{"compound": "AlN(10-10), with one OH on each top Al and one H on each top N", "system": "Al atom (bonded to 3 C, and to O of the surface) of intact adsorbed AlMe3, coverage 1.08 per nm²", "method": "PBEsol ΔSCF on r²SCAN+rVV10 geometries", "remark": "its lab check passed, but had no case like this; the surface is metastable, as it has a lower form", "Al 2p3/2 CLS relative to the substrate component [eV]": -1.34}
{"compound": "hydroxylated α-Al2O3(0001) surface with 15.3 bridging OH groups per nm²", "system": "Al atom (bonded to 3 H and N, and to O of the surface) of intact adsorbed AlH3(NEtMe2), coverage = 0.73/nm2", "method": "PBEsol ΔSCF on r²SCAN+rVV10 geometries", "remark": "its lab check passed, but had no case like this", "Al 2p3/2 CLS relative to the substrate component [eV]": -0.02}